1. orthorhombic intermetallic CoMo3 (Immm, no. 71), -0.5% uniaxial strain along [001]: SevenNet-l3i5 (machine-learned potential) elastic strain energy 0.139 meV atom⁻¹, uniaxial stress (tension positive) -0.610 GPa
2. L12 Fe3Pt (Pm-3m), +2.4% biaxial strain in the (110) plane: MEAM (force field) elastic strain energy 13.64 meV atom⁻¹, ⟨σ_∥⟩ (tension positive) 7.086 GPa
3. rhombohedral hafnium disulfide (HfS2) (R-3m, no. 166), +0.5% uniaxial strain along [0001]: rev-vdW-DF2 elastic strain energy 0.007 meV atom⁻¹, uniaxial stress (tension positive) 0.160 GPa
4. tetragonal Hg3SeTe2 (I-4m2, no. 119), -0.75% uniaxial strain along [100]: PET-OMAD-S (machine-learned potential) elastic strain energy 0.199 meV atom⁻¹, uniaxial stress (tension positive) -0.273 GPa
5. rhombohedral bismuth scandium aluminum oxide (Bi2ScAlO6) (R3, no. 146), -0.75% biaxial strain in the (0001) plane: DFT-PBEsol elastic strain energy 1.459 meV atom⁻¹, ⟨σ_∥⟩ (tension positive) -2.570 GPa
6. orthorhombic B3NP2 (Imm2, no. 44), -1.5% uniaxial strain along [010]: DFT (LDA) elastic strain energy 3.317 meV atom⁻¹, uniaxial stress (tension positive) -7.635 GPa
7. tetragonal In4SbPBi2 (I-4, no. 82), +1% biaxial strain in the (001) plane: MACE-MPA-0 (machine-learned potential) elastic strain energy 0.844 meV atom⁻¹, ⟨σ_∥⟩ (tension positive) 0.390 GPa
8. orthorhombic CdMgSeS (Pmm2, no. 25), -2.25% biaxial strain in the (001) plane: r²SCAN+D4 elastic strain energy 9.756 meV atom⁻¹, ⟨σ_∥⟩ (tension positive) -3.524 GPa
9. delafossite CuInO2 (R-3m), +3.6% shear strain between [0001] and [1-100]: DFT-PBEsol elastic strain energy 0.985 meV atom⁻¹, σ_shear 0.645 GPa
10. tetragonal Li2GeMoN4 (I-4, no. 82), +2% biaxial strain in the (001) plane, other dimensions held: DFT (r2SCAN) elastic strain energy 5.047 meV atom⁻¹, ⟨σ_∥⟩ (tension positive) 3.261 GPa
11. tetragonal CuGdOSe (P4/nmm, no. 129), +0.75% uniaxial strain along [100]: MACE-MPA-0 (machine-learned potential) elastic strain energy 0.377 meV atom⁻¹, uniaxial stress (tension positive) 0.940 GPa
12. trigonal Ca3S2Se (P-3m1, no. 164), -1.2% biaxial strain in the (10-10) plane: DFT (r2SCAN) elastic strain energy 2.817 meV atom⁻¹, ⟨σ_∥⟩ (tension positive) -1.497 GPa